Relaxed structures from a DFT study of interstitial Ni at the threading edge (a-type) dislocation in SiC (P63mc)

They can include metastable forms and reference structures, such as a clean host or a free molecule. Learned potentials proposed many of the starting structures, and made any amorphous part.

The defect in the dipole's cell (C240NiSi240), relaxed in r2SCAN:
481
Lattice="13.9724 -16.1839 0.0157 16.7774 16.1839 -0.0009 0 0 10.0766" pbc="T T T"
Si 3.011 -3.273 0.006
Si 8.903 -3.334 0.01
Si 11.851 -3.199 0.011
Si 14.895 -3.142 0.012
Si 18.036 -3.039 0.016
Si 9.943 -0.524 0.011
Si 12.955 -0.443 0.013
Si 16.011 -0.382 0.026
Si 4.051 2.113 0.009
Si 7.644 2.101 0.024
Si 10.842 2.244 0.008
Si 13.923 2.312 0.01
Si 16.92 2.386 0.01
Si 9.005 4.917 0.002
Si 12.123 4.998 0.004
Si 15.177 5.049 0.006
Si 18.176 5.123 0.005
Si 21.184 5.187 0.008
Si 16.616 7.731 0.003
Si 19.651 7.721 0.004
Si 4.809 -0.773 0.076
Si 7.113 -0.804 0.113
Si 19.171 -0.249 0.133
C 5.959 -3.475 1.85
C 22.6 2.47 1.846
C 19.7 2.606 1.844
C 14.85 -13.963 1.896
C 10.428 -11.256 1.884
C 13.498 -11.274 1.894
C 16.63 -11.306 1.906
C 8.996 -8.602 1.881
C 12.037 -8.608 1.891
C 15.118 -8.584 1.899
C 18.235 -8.555 1.905
C 21.332 -8.534 1.907
C 7.483 -6.015 1.876
C 10.502 -5.968 1.887
C 13.529 -5.904 1.897
C 16.619 -5.836 1.901
C 22.91 -5.767 1.898
C 19.766 -5.712 1.909
C 8.907 -3.37 1.885
C 3.027 -3.267 1.887
C 11.85 -3.226 1.9
C 14.882 -3.162 1.906
C 24.638 -3.088 1.897
C 18.017 -3.033 1.915
C 21.436 -2.97 1.865
C 7.298 -0.763 1.937
C 4.68 -0.681 1.926
C 1.844 -0.493 1.873
C 10.028 -0.546 1.889
C 12.957 -0.454 1.898
C 15.954 -0.387 1.908
C 26.572 -0.415 1.887
C 29.609 -0.444 1.892
C 23.543 -0.328 1.854
C 4.107 2.101 1.895
C 7.498 2.059 1.906
C 10.765 2.215 1.898
C 13.866 2.301 1.894
C 25.499 2.299 1.872
C 28.522 2.25 1.885
C 16.829 2.415 1.882
C 5.817 4.822 1.893
C 8.972 4.89 1.902
C 12.096 4.975 1.896
C 15.147 5.044 1.89
C 24.192 5.017 1.873
C 18.141 5.119 1.881
C 21.181 5.128 1.88
C 22.724 7.642 1.877
C 10.47 7.67 1.892
C 13.561 7.699 1.889
C 16.607 7.721 1.886
C 19.651 7.688 1.881
C 21.202 10.211 1.875
C 18.18 10.328 1.884
C 12.062 10.382 1.885
C 15.141 10.377 1.885
C 16.825 13.03 1.885
C 13.777 13.06 1.883
C 18.95 -0.117 2.01
Si 13.219 -14.859 2.522
Si 11.923 -12.162 2.52
Si 15.021 -12.181 2.521
Si 10.499 -9.496 2.521
Si 13.566 -9.493 2.524
Si 16.672 -9.486 2.525
Si 19.788 -9.502 2.525
Si 8.999 -6.866 2.522
Si 5.948 -6.826 2.522
Si 12.03 -6.84 2.525
Si 15.096 -6.781 2.526
Si 18.217 -6.7 2.526
Si 21.329 -6.672 2.528
Si 4.452 -4.254 2.515
Si 7.455 -4.299 2.516
Si 10.421 -4.217 2.524
Si 13.409 -4.119 2.528
Si 16.509 -4.026 2.532
Si 22.992 -3.954 2.529
Si 26.155 -4.015 2.528
Si 19.732 -3.826 2.537
Si 5.979 -1.774 2.511
Si 8.726 -1.625 2.523
Si 3.196 -1.505 2.533
Si 11.562 -1.439 2.526
Si 14.54 -1.372 2.528
Si 22.049 -1.282 2.538
Si 24.976 -1.311 2.519
Si 28.031 -1.349 2.524
Si 5.711 0.979 2.471
Si 9.276 1.175 2.508
Si 2.375 1.257 2.503
Si 12.426 1.321 2.521
Si 15.456 1.396 2.528
Si 23.946 1.436 2.513
Si 26.937 1.355 2.518
Si 18.363 1.573 2.531
Si 4.21 3.919 2.5
Si 7.416 3.898 2.502
Si 10.586 4.02 2.514
Si 13.673 4.092 2.522
Si 25.651 4.066 2.514
Si 16.683 4.171 2.524
Si 22.656 4.212 2.521
Si 19.665 4.301 2.525
Si 8.927 6.727 2.516
Si 12.033 6.777 2.519
Si 15.096 6.814 2.522
Si 18.123 6.847 2.524
Si 21.182 6.842 2.524
Si 24.231 6.753 2.519
Si 19.667 9.411 2.522
Si 10.487 9.488 2.514
Si 13.591 9.482 2.517
Si 16.641 9.472 2.521
Si 15.266 12.145 2.516
Si 18.274 12.077 2.521
Si 17.076 14.804 2.513
Si 17.614 -1.24 2.552
Si 21.105 1.776 2.583
Ni 20.438 -0.168 3.492
C 5.957 -1.864 4.328
C 21.969 -1.225 4.349
C 13.263 -14.865 4.421
C 11.942 -12.171 4.415
C 15.037 -12.185 4.421
C 10.505 -9.507 4.412
C 13.574 -9.5 4.42
C 16.678 -9.489 4.427
C 19.791 -9.514 4.434
C 9 -6.881 4.406
C 12.027 -6.853 4.416
C 5.944 -6.837 4.402
C 15.091 -6.79 4.426
C 18.217 -6.705 4.433
C 21.328 -6.677 4.435
C 4.445 -4.283 4.388
C 7.455 -4.331 4.392
C 10.415 -4.245 4.407
C 13.385 -4.136 4.423
C 16.485 -4.041 4.436
C 26.174 -4.019 4.428
C 22.987 -3.947 4.442
C 19.73 -3.804 4.441
C 8.751 -1.704 4.403
C 3.238 -1.528 4.407
C 11.516 -1.468 4.42
C 14.477 -1.397 4.425
C 28.076 -1.36 4.418
C 17.507 -1.289 4.44
C 25.003 -1.311 4.412
C 5.654 1.058 4.416
C 9.248 1.175 4.426
C 2.411 1.26 4.414
C 12.367 1.31 4.427
C 26.977 1.345 4.411
C 15.387 1.378 4.431
C 23.973 1.414 4.396
C 18.264 1.608 4.431
C 21.08 1.64 4.38
C 4.213 3.927 4.41
C 7.407 3.871 4.416
C 10.57 4.009 4.419
C 13.651 4.077 4.422
C 25.661 4.053 4.408
C 16.657 4.169 4.422
C 22.653 4.182 4.4
C 19.653 4.28 4.405
C 8.92 6.714 4.419
C 24.23 6.742 4.404
C 12.028 6.768 4.419
C 15.09 6.808 4.416
C 18.118 6.838 4.407
C 21.177 6.83 4.401
C 19.665 9.399 4.4
C 10.488 9.483 4.418
C 13.598 9.477 4.414
C 16.648 9.465 4.408
C 15.291 12.136 4.408
C 18.291 12.066 4.4
C 17.125 14.788 4.409
Si 14.879 -13.97 5.044
Si 10.439 -11.266 5.04
Si 13.51 -11.282 5.041
Si 16.636 -11.311 5.039
Si 8.996 -8.613 5.041
Si 12.039 -8.618 5.042
Si 15.117 -8.592 5.043
Si 18.236 -8.566 5.044
Si 21.33 -8.544 5.046
Si 7.479 -6.035 5.042
Si 10.495 -5.986 5.044
Si 13.518 -5.916 5.045
Si 16.608 -5.847 5.048
Si 22.913 -5.765 5.049
Si 19.761 -5.72 5.042
Si 5.954 -3.523 5.046
Si 8.895 -3.426 5.05
Si 3.051 -3.283 5.034
Si 11.818 -3.244 5.045
Si 14.844 -3.173 5.048
Si 24.662 -3.081 5.041
Si 21.434 -2.914 5.05
Si 4.793 -0.7 5.002
Si 29.666 -0.454 5.049
Si 26.616 -0.426 5.038
Si 23.528 -0.343 5.014
Si 7.49 2.017 5.04
Si 4.107 2.114 5.021
Si 10.738 2.209 5.043
Si 28.553 2.239 5.041
Si 25.519 2.284 5.036
Si 22.581 2.423 5.033
Si 5.817 4.809 5.03
Si 8.962 4.868 5.029
Si 12.083 4.964 5.039
Si 15.13 5.037 5.047
Si 24.191 5.003 5.038
Si 18.136 5.105 5.048
Si 21.173 5.106 5.034
Si 22.718 7.629 5.04
Si 10.469 7.662 5.034
Si 13.56 7.694 5.039
Si 16.609 7.713 5.041
Si 19.649 7.678 5.04
Si 21.199 10.196 5.04
Si 18.19 10.32 5.037
Si 12.073 10.379 5.034
Si 15.155 10.37 5.037
Si 16.857 13.021 5.034
Si 13.81 13.056 5.03
Si 17.977 -3.044 5.059
Si 7.269 -1.026 5.1
Si 9.954 -0.563 5.067
Si 1.919 -0.503 5.055
Si 12.884 -0.469 5.055
Si 15.86 -0.391 5.065
Si 18.735 -0.078 5.063
Si 13.822 2.286 5.053
Si 16.765 2.418 5.076
Si 19.689 2.556 5.058
C 14.868 -13.965 6.938
C 10.437 -11.25 6.925
C 13.504 -11.27 6.931
C 16.627 -11.304 6.934
C 9.003 -8.584 6.921
C 12.039 -8.598 6.929
C 15.116 -8.584 6.936
C 18.234 -8.569 6.943
C 21.331 -8.542 6.945
C 7.485 -6.002 6.916
C 10.494 -5.95 6.925
C 13.52 -5.897 6.935
C 16.614 -5.843 6.945
C 19.752 -5.731 6.942
C 22.884 -5.734 6.947
C 5.954 -3.5 6.907
C 8.87 -3.353 6.916
C 3.043 -3.281 6.904
C 11.813 -3.219 6.929
C 14.857 -3.162 6.939
C 24.61 -3.065 6.938
C 5.133 -0.784 6.875
C 6.771 -0.808 6.89
C 2.041 -0.508 6.937
C 9.799 -0.548 6.944
C 12.859 -0.462 6.94
C 29.687 -0.451 6.937
C 15.892 -0.402 6.95
C 26.611 -0.42 6.927
C 18.906 -0.296 6.912
C 23.558 -0.336 6.9
C 4.107 2.117 6.925
C 7.579 2.092 6.938
C 10.784 2.232 6.939
C 28.544 2.247 6.929
C 13.861 2.299 6.943
C 25.518 2.3 6.919
C 22.622 2.533 6.893
C 19.73 2.578 6.92
C 5.827 4.802 6.932
C 8.989 4.904 6.925
C 12.102 4.988 6.931
C 15.155 5.037 6.934
C 24.202 5.047 6.916
C 18.151 5.119 6.924
C 21.178 5.168 6.902
C 10.468 7.685 6.929
C 13.564 7.707 6.929
C 16.612 7.727 6.924
C 19.647 7.707 6.915
C 22.723 7.665 6.915
C 21.198 10.22 6.913
C 18.184 10.336 6.916
C 12.058 10.397 6.927
C 15.149 10.385 6.924
C 16.852 13.032 6.918
C 13.787 13.066 6.919
C 18 -3.062 6.955
C 21.318 -2.859 6.953
C 16.845 2.369 6.958
Si 4.581 -2.493 7.546
Si 22.322 0.833 7.537
Si 16.522 -13.107 7.567
Si 13.358 -13.048 7.563
Si 11.988 -10.37 7.561
Si 15.081 -10.387 7.563
Si 18.227 -10.425 7.565
Si 8.961 -10.32 7.56
Si 7.488 -7.717 7.562
Si 10.52 -7.706 7.563
Si 13.565 -7.689 7.564
Si 16.66 -7.664 7.565
Si 19.776 -7.603 7.564
Si 22.876 -7.585 7.568
Si 5.957 -5.184 7.564
Si 8.962 -5.098 7.568
Si 11.966 -5.005 7.564
Si 15.022 -4.961 7.566
Si 18.134 -4.877 7.567
Si 24.493 -4.863 7.562
Si 21.314 -4.768 7.558
Si 7.342 -2.547 7.57
Si 10.244 -2.33 7.566
Si 13.252 -2.253 7.566
Si 16.322 -2.191 7.573
Si 26.264 -2.191 7.56
Si 23.085 -2.08 7.555
Si 19.502 -2.046 7.569
Si 3.759 0.342 7.565
Si 8.085 0.338 7.588
Si 0.566 0.447 7.557
Si 11.225 0.455 7.574
Si 14.28 0.52 7.579
Si 25.166 0.536 7.55
Si 28.217 0.479 7.562
Si 17.285 0.599 7.6
Si 20.099 0.889 7.568
Si 5.837 2.931 7.569
Si 9.118 3.095 7.56
Si 12.267 3.196 7.567
Si 27.073 3.17 7.558
Si 15.304 3.263 7.581
Si 24.124 3.315 7.552
Si 18.238 3.39 7.573
Si 21.19 3.474 7.552
Si 7.385 5.78 7.553
Si 10.515 5.864 7.556
Si 13.607 5.921 7.563
Si 16.635 5.976 7.565
Si 19.656 5.991 7.562
Si 22.712 5.951 7.559
Si 21.189 8.508 7.56
Si 12.02 8.599 7.555
Si 15.096 8.615 7.559
Si 18.142 8.593 7.559
Si 19.73 11.158 7.556
Si 13.638 11.287 7.552
Si 16.707 11.264 7.555
Si 18.427 13.902 7.554
Si 15.387 13.961 7.55
C 8.951 -10.313 9.443
C 7.491 -7.7 9.441
C 5.962 -5.153 9.435
C 8.979 -5.08 9.45
C 4.524 -2.478 9.429
C 7.401 -2.505 9.436
C 3.571 0.371 9.434
C 8.283 0.378 9.444
C 25.05 0.551 9.441
C 22.047 0.846 9.433
C 27.039 3.183 9.444
C 24.097 3.32 9.425
C 18.283 3.395 9.436
C 21.199 3.524 9.417
C 16.648 5.982 9.449
C 19.66 6.009 9.441
C 22.718 5.97 9.436
C 21.194 8.521 9.441
C 18.138 8.6 9.446
C 19.716 11.165 9.446
C 13.62 11.295 9.448
C 16.69 11.273 9.449
C 18.378 13.915 9.445
C 15.34 13.969 9.445
C 14.442 -15.723 9.456
C 16.493 -13.097 9.47
C 13.322 -13.037 9.458
C 11.976 -10.361 9.454
C 15.071 -10.378 9.464
C 18.227 -10.425 9.472
C 10.521 -7.697 9.451
C 13.567 -7.678 9.461
C 16.665 -7.657 9.468
C 19.775 -7.593 9.472
C 22.877 -7.582 9.471
C 11.982 -4.987 9.459
C 15.04 -4.947 9.465
C 18.148 -4.865 9.472
C 24.481 -4.859 9.463
C 21.318 -4.777 9.461
C 10.296 -2.305 9.455
C 13.306 -2.235 9.464
C 16.38 -2.176 9.474
C 26.218 -2.186 9.46
C 23.04 -2.087 9.458
C 19.579 -2.049 9.505
C 11.337 0.478 9.455
C 14.381 0.537 9.467
C 28.138 0.49 9.453
C 17.446 0.611 9.489
C 20.411 0.884 9.46
C 5.84 2.891 9.466
C 9.151 3.112 9.468
C 12.31 3.213 9.463
C 15.351 3.279 9.46
C 7.386 5.782 9.46
C 10.527 5.875 9.46
C 13.621 5.932 9.456
C 12.018 8.606 9.453
C 15.094 8.622 9.451
Si 14.819 -13.959 10.083
Si 13.484 -11.263 10.081
Si 16.612 -11.298 10.085
Si 10.419 -11.241 10.077
Si 8.996 -8.576 10.079
Si 12.034 -8.59 10.081
Si 15.112 -8.575 10.082
Si 18.233 -8.564 10.083
Si 21.331 -8.535 10.085
Si 7.485 -5.98 10.081
Si 10.503 -5.941 10.082
Si 13.532 -5.884 10.083
Si 16.624 -5.83 10.083
Si 19.755 -5.732 10.083
Si 22.888 -5.738 10.075
Si 5.955 -3.436 10.065
Si 24.587 -3.055 10.076
Si 21.335 -2.919 10.057
Si 1.911 -0.496 10.067
Si 26.518 -0.405 10.076
Si 29.606 -0.44 10.083
Si 23.378 -0.294 10.066
Si 25.469 2.312 10.068
Si 28.495 2.256 10.077
Si 22.568 2.525 10.055
Si 19.807 2.574 10.067
Si 5.827 4.801 10.07
Si 24.186 5.047 10.072
Si 10.475 7.69 10.072
Si 13.569 7.715 10.076
Si 22.727 7.677 10.078
Si 21.202 10.241 10.079
Si 18.174 10.341 10.078
Si 12.05 10.405 10.069
Si 15.137 10.393 10.074
Si 16.817 13.044 10.075
Si 13.755 13.077 10.069

The defect in the dipole's cell (C240NiSi240), relaxed in r2SCAN:
481
Lattice="13.9724 -16.1839 0.0157 16.7774 16.1839 -0.0009 0 0 10.0766" pbc="T T T"
Si 7.481 -5.985 0.006
Si 3.01 -3.279 0.006
Si 8.896 -3.333 0.01
Si 11.84 -3.198 0.009
Si 18.016 -3.041 0.01
Si 9.931 -0.519 0.006
Si 15.991 -0.38 0.009
Si 23.396 -0.297 0.024
Si 4.057 2.115 0.01
Si 7.644 2.108 0.022
Si 19.82 2.544 0.026
Si 22.569 2.507 0.022
Si 24.188 5.038 0.01
Si 18.187 5.104 0.011
Si 21.188 5.169 0.017
Si 19.655 7.708 0.006
Si 22.727 7.666 0.006
Si 18.177 10.332 0.002
Si 16.82 13.04 0
Si 4.802 -0.777 0.078
Si 7.103 -0.801 0.111
Si 19.116 -0.266 0.115
C 5.953 -3.483 1.85
C 14.862 -13.963 1.898
C 10.436 -11.254 1.89
C 13.504 -11.273 1.897
C 16.637 -11.302 1.906
C 8.993 -8.609 1.886
C 12.037 -8.607 1.893
C 15.117 -8.584 1.899
C 18.236 -8.543 1.904
C 21.331 -8.51 1.907
C 7.478 -6.022 1.878
C 10.495 -5.969 1.888
C 13.521 -5.906 1.895
C 16.608 -5.837 1.897
C 19.76 -5.681 1.909
C 22.891 -5.704 1.902
C 8.895 -3.365 1.886
C 3.024 -3.276 1.888
C 11.835 -3.225 1.897
C 14.862 -3.166 1.899
C 24.642 -3.072 1.899
C 17.984 -3.045 1.904
C 21.383 -2.808 1.898
C 7.276 -0.754 1.94
C 4.671 -0.689 1.926
C 1.845 -0.496 1.874
C 10.009 -0.54 1.885
C 12.928 -0.452 1.888
C 15.903 -0.395 1.888
C 26.59 -0.413 1.894
C 29.619 -0.445 1.895
C 23.57 -0.318 1.889
C 18.832 -0.15 1.917
C 4.119 2.099 1.896
C 7.505 2.066 1.904
C 10.763 2.224 1.893
C 13.86 2.303 1.883
C 25.524 2.307 1.881
C 28.537 2.251 1.89
C 16.83 2.398 1.868
C 22.58 2.429 1.892
C 19.769 2.491 1.886
C 5.822 4.832 1.892
C 8.973 4.905 1.899
C 12.095 4.986 1.891
C 15.153 5.036 1.884
C 24.189 5.001 1.885
C 18.171 5.072 1.886
C 21.185 5.098 1.886
C 22.721 7.626 1.881
C 10.464 7.696 1.891
C 13.564 7.7 1.887
C 16.619 7.699 1.885
C 19.656 7.669 1.882
C 21.2 10.2 1.876
C 18.182 10.315 1.884
C 12.063 10.391 1.884
C 15.147 10.368 1.885
C 16.828 13.024 1.886
C 13.782 13.058 1.886
Si 13.232 -14.86 2.525
Si 11.931 -12.161 2.524
Si 15.029 -12.179 2.522
Si 10.501 -9.497 2.525
Si 13.568 -9.492 2.525
Si 16.675 -9.481 2.524
Si 19.791 -9.487 2.523
Si 8.994 -6.872 2.524
Si 5.945 -6.839 2.524
Si 12.024 -6.84 2.525
Si 15.089 -6.782 2.524
Si 18.214 -6.683 2.524
Si 21.322 -6.637 2.524
Si 4.448 -4.265 2.516
Si 7.448 -4.305 2.517
Si 10.409 -4.216 2.523
Si 13.395 -4.121 2.524
Si 16.489 -4.03 2.524
Si 26.153 -4.007 2.528
Si 22.961 -3.851 2.52
Si 19.713 -3.77 2.531
Si 5.966 -1.783 2.511
Si 8.709 -1.617 2.522
Si 3.192 -1.514 2.533
Si 11.541 -1.437 2.52
Si 14.505 -1.375 2.514
Si 17.572 -1.252 2.505
Si 24.98 -1.3 2.517
Si 28.042 -1.349 2.526
Si 21.833 -0.91 2.541
Si 5.732 0.964 2.468
Si 9.277 1.186 2.504
Si 2.386 1.254 2.503
Si 12.419 1.325 2.512
Si 15.447 1.387 2.509
Si 23.974 1.446 2.514
Si 26.955 1.356 2.523
Si 18.363 1.515 2.491
Si 4.218 3.921 2.499
Si 7.42 3.908 2.499
Si 10.585 4.03 2.509
Si 13.673 4.093 2.514
Si 16.691 4.15 2.512
Si 25.66 4.068 2.521
Si 19.699 4.214 2.524
Si 22.652 4.164 2.522
Si 8.925 6.746 2.513
Si 24.228 6.738 2.523
Si 12.03 6.791 2.515
Si 15.1 6.805 2.518
Si 18.137 6.812 2.522
Si 21.182 6.814 2.526
Si 19.668 9.394 2.522
Si 10.474 9.525 2.512
Si 13.591 9.483 2.516
Si 16.647 9.456 2.52
Si 15.27 12.139 2.517
Si 18.273 12.065 2.521
Si 17.081 14.8 2.515
Si 21.136 1.409 2.561
C 5.95 -1.872 4.328
C 13.277 -14.866 4.425
C 11.951 -12.17 4.42
C 15.045 -12.183 4.423
C 10.508 -9.507 4.416
C 13.575 -9.499 4.421
C 16.681 -9.484 4.427
C 19.793 -9.502 4.432
C 8.996 -6.886 4.408
C 12.022 -6.853 4.416
C 5.942 -6.849 4.404
C 15.085 -6.79 4.424
C 18.215 -6.694 4.432
C 21.325 -6.652 4.433
C 4.442 -4.293 4.388
C 7.449 -4.337 4.393
C 10.405 -4.245 4.406
C 13.373 -4.137 4.419
C 16.471 -4.043 4.429
C 26.176 -4.014 4.43
C 22.98 -3.886 4.435
C 19.721 -3.782 4.439
C 8.738 -1.699 4.402
C 3.235 -1.536 4.407
C 11.501 -1.466 4.415
C 14.456 -1.4 4.412
C 28.089 -1.362 4.422
C 17.482 -1.303 4.401
C 25.031 -1.311 4.413
C 21.938 -1.119 4.412
C 5.668 1.052 4.415
C 9.248 1.182 4.422
C 2.421 1.257 4.415
C 12.364 1.313 4.418
C 26.996 1.346 4.419
C 15.385 1.375 4.415
C 24.006 1.425 4.41
C 18.279 1.575 4.399
C 4.22 3.929 4.41
C 7.41 3.88 4.414
C 10.57 4.017 4.414
C 13.651 4.079 4.414
C 25.673 4.055 4.416
C 16.665 4.152 4.41
C 19.677 4.229 4.407
C 22.659 4.168 4.404
C 8.919 6.729 4.416
C 24.231 6.733 4.41
C 12.024 6.78 4.415
C 15.092 6.8 4.412
C 18.128 6.81 4.407
C 21.179 6.81 4.405
C 19.665 9.384 4.401
C 10.479 9.51 4.418
C 13.597 9.477 4.413
C 16.652 9.45 4.407
C 15.294 12.129 4.409
C 18.291 12.055 4.401
C 17.13 14.783 4.41
C 21.122 1.517 4.474
Si 14.89 -13.97 5.046
Si 10.448 -11.265 5.045
Si 13.517 -11.281 5.043
Si 16.642 -11.308 5.039
Si 8.996 -8.618 5.045
Si 12.04 -8.617 5.044
Si 15.117 -8.59 5.043
Si 18.237 -8.556 5.043
Si 21.331 -8.527 5.044
Si 7.475 -6.041 5.043
Si 10.489 -5.987 5.044
Si 13.511 -5.916 5.043
Si 16.6 -5.844 5.044
Si 19.756 -5.703 5.04
Si 22.903 -5.73 5.045
Si 5.949 -3.529 5.047
Si 8.886 -3.424 5.049
Si 3.049 -3.292 5.035
Si 11.807 -3.242 5.042
Si 14.829 -3.173 5.041
Si 24.673 -3.067 5.045
Si 17.96 -3.044 5.044
Si 21.418 -2.897 5.045
Si 4.787 -0.707 5.001
Si 12.871 -0.468 5.046
Si 15.842 -0.396 5.04
Si 26.637 -0.422 5.044
Si 23.598 -0.32 5.024
Si 18.699 -0.109 4.988
Si 7.494 2.023 5.037
Si 4.117 2.113 5.02
Si 10.737 2.215 5.037
Si 28.568 2.241 5.046
Si 13.82 2.287 5.04
Si 25.543 2.29 5.048
Si 16.777 2.4 5.049
Si 22.611 2.428 5.05
Si 5.821 4.818 5.029
Si 8.963 4.879 5.026
Si 12.083 4.972 5.033
Si 15.137 5.029 5.038
Si 24.198 4.994 5.045
Si 18.15 5.073 5.043
Si 21.18 5.086 5.04
Si 22.718 7.617 5.043
Si 10.465 7.679 5.031
Si 13.563 7.694 5.036
Si 16.616 7.696 5.039
Si 19.653 7.662 5.041
Si 21.197 10.186 5.041
Si 18.191 10.309 5.037
Si 12.075 10.387 5.034
Si 15.159 10.363 5.036
Si 16.86 13.015 5.035
Si 13.817 13.055 5.032
Si 7.255 -1.02 5.097
Si 9.943 -0.559 5.064
Si 1.922 -0.506 5.056
Si 29.677 -0.455 5.052
Si 19.704 2.507 5.062
Ni 20.837 -0.113 5.547
C 14.877 -13.964 6.94
C 13.51 -11.268 6.933
C 16.633 -11.299 6.934
C 10.444 -11.249 6.931
C 9.003 -8.588 6.925
C 12.039 -8.597 6.931
C 15.116 -8.581 6.936
C 18.235 -8.559 6.942
C 21.332 -8.526 6.943
C 7.482 -6.007 6.918
C 10.489 -5.951 6.926
C 13.515 -5.896 6.933
C 16.608 -5.838 6.941
C 19.75 -5.714 6.942
C 22.881 -5.708 6.946
C 5.951 -3.504 6.908
C 8.863 -3.352 6.915
C 3.042 -3.287 6.904
C 11.804 -3.218 6.926
C 14.847 -3.159 6.932
C 17.986 -3.056 6.942
C 24.619 -3.056 6.942
C 5.129 -0.786 6.875
C 6.765 -0.808 6.89
C 2.045 -0.51 6.938
C 9.791 -0.545 6.941
C 12.85 -0.461 6.932
C 29.697 -0.451 6.939
C 15.886 -0.404 6.923
C 26.625 -0.417 6.933
C 18.936 -0.304 6.873
C 23.586 -0.33 6.915
C 4.114 2.119 6.924
C 7.579 2.098 6.935
C 10.782 2.237 6.933
C 28.555 2.249 6.935
C 13.859 2.301 6.931
C 25.53 2.304 6.934
C 16.849 2.376 6.933
C 22.632 2.536 6.91
C 19.727 2.582 6.929
C 5.831 4.811 6.93
C 8.989 4.915 6.922
C 12.102 4.995 6.925
C 15.158 5.036 6.926
C 24.207 5.041 6.924
C 18.156 5.111 6.922
C 21.183 5.157 6.909
C 10.467 7.699 6.927
C 13.567 7.708 6.926
C 16.616 7.719 6.922
C 19.65 7.697 6.917
C 22.724 7.657 6.919
C 21.197 10.213 6.914
C 18.186 10.328 6.917
C 12.06 10.403 6.928
C 15.152 10.381 6.923
C 16.856 13.028 6.918
C 13.794 13.066 6.921
C 21.319 -2.832 6.951
Si 4.577 -2.497 7.546
Si 16.53 -13.104 7.568
Si 13.368 -13.046 7.566
Si 11.994 -10.368 7.565
Si 15.086 -10.384 7.564
Si 18.23 -10.417 7.565
Si 8.965 -10.322 7.567
Si 7.487 -7.722 7.565
Si 10.518 -7.707 7.565
Si 13.564 -7.687 7.564
Si 16.659 -7.66 7.564
Si 19.775 -7.589 7.564
Si 22.875 -7.567 7.568
Si 5.955 -5.188 7.565
Si 8.957 -5.099 7.568
Si 11.96 -5.004 7.563
Si 15.014 -4.958 7.563
Si 18.124 -4.872 7.563
Si 24.498 -4.853 7.565
Si 21.309 -4.75 7.57
Si 7.337 -2.547 7.57
Si 10.236 -2.328 7.564
Si 13.242 -2.251 7.561
Si 16.31 -2.188 7.564
Si 26.275 -2.187 7.566
Si 19.486 -2.062 7.573
Si 23.103 -2.071 7.571
Si 3.761 0.343 7.566
Si 8.078 0.342 7.585
Si 0.574 0.448 7.559
Si 11.216 0.459 7.568
Si 14.27 0.523 7.567
Si 25.191 0.544 7.57
Si 28.231 0.482 7.568
Si 17.257 0.619 7.567
Si 22.352 0.847 7.551
Si 20.049 0.926 7.621
Si 5.84 2.938 7.568
Si 9.117 3.103 7.556
Si 12.265 3.202 7.559
Si 27.085 3.173 7.567
Si 15.302 3.263 7.567
Si 24.134 3.315 7.574
Si 18.238 3.391 7.582
Si 21.194 3.469 7.569
Si 7.386 5.792 7.551
Si 10.515 5.876 7.553
Si 13.61 5.923 7.557
Si 22.716 5.944 7.567
Si 16.64 5.97 7.562
Si 19.66 5.982 7.565
Si 21.19 8.501 7.562
Si 12.023 8.605 7.554
Si 15.101 8.611 7.557
Si 18.146 8.585 7.559
Si 19.73 11.152 7.557
Si 13.643 11.287 7.553
Si 16.71 11.259 7.555
Si 18.429 13.899 7.555
Si 15.393 13.96 7.552
C 8.952 -10.319 9.449
C 7.489 -7.707 9.445
C 5.959 -5.157 9.436
C 4.521 -2.482 9.428
C 7.394 -2.504 9.437
C 3.572 0.373 9.434
C 8.273 0.382 9.442
C 11.325 0.483 9.449
C 17.422 0.612 9.437
C 22.048 0.826 9.433
C 15.351 3.277 9.446
C 24.097 3.308 9.446
C 18.297 3.375 9.447
C 21.202 3.501 9.434
C 16.659 5.969 9.448
C 19.667 5.995 9.444
C 22.719 5.958 9.443
C 21.195 8.512 9.443
C 15.101 8.616 9.45
C 18.143 8.591 9.447
C 19.717 11.158 9.446
C 13.626 11.294 9.449
C 16.694 11.268 9.449
C 18.379 13.912 9.446
C 15.345 13.968 9.447
C 14.448 -15.722 9.457
C 16.501 -13.093 9.471
C 13.332 -13.035 9.461
C 11.98 -10.36 9.457
C 15.075 -10.376 9.465
C 18.23 -10.415 9.472
C 10.519 -7.699 9.453
C 13.566 -7.676 9.46
C 16.662 -7.654 9.465
C 19.774 -7.576 9.472
C 22.876 -7.559 9.472
C 8.974 -5.081 9.451
C 11.975 -4.987 9.458
C 15.032 -4.945 9.461
C 18.137 -4.861 9.465
C 24.485 -4.849 9.464
C 21.312 -4.741 9.475
C 10.287 -2.302 9.454
C 13.293 -2.233 9.458
C 16.364 -2.175 9.463
C 26.227 -2.182 9.465
C 19.554 -2.05 9.488
C 23.047 -2.078 9.469
C 14.365 0.539 9.452
C 28.148 0.492 9.458
C 25.063 0.554 9.456
C 20.406 0.854 9.459
C 5.845 2.899 9.466
C 9.15 3.122 9.464
C 12.307 3.219 9.455
C 27.049 3.184 9.451
C 7.388 5.797 9.459
C 10.527 5.888 9.457
C 13.625 5.933 9.451
C 12.022 8.612 9.452
Si 14.828 -13.958 10.085
Si 13.49 -11.261 10.083
Si 16.617 -11.293 10.085
Si 10.425 -11.24 10.083
Si 8.995 -8.582 10.084
Si 12.034 -8.59 10.082
Si 15.112 -8.573 10.082
Si 18.234 -8.553 10.083
Si 21.331 -8.517 10.085
Si 10.497 -5.942 10.083
Si 13.525 -5.883 10.081
Si 16.616 -5.828 10.079
Si 19.749 -5.712 10.086
Si 22.883 -5.709 10.081
Si 5.951 -3.44 10.065
Si 14.882 -3.141 10.084
Si 24.593 -3.046 10.083
Si 21.318 -2.868 10.082
Si 1.913 -0.497 10.068
Si 12.939 -0.44 10.082
Si 26.532 -0.403 10.087
Si 29.614 -0.44 10.086
Si 10.838 2.251 10.078
Si 13.918 2.314 10.076
Si 25.482 2.314 10.082
Si 28.507 2.257 10.082
Si 16.915 2.377 10.074
Si 5.831 4.812 10.069
Si 9.005 4.929 10.076
Si 12.123 5.006 10.075
Si 15.181 5.044 10.077
Si 10.474 7.706 10.071
Si 13.572 7.715 10.073
Si 16.623 7.719 10.079
Si 21.202 10.233 10.08
Si 12.053 10.411 10.069
Si 15.142 10.387 10.074
Si 13.761 13.077 10.073
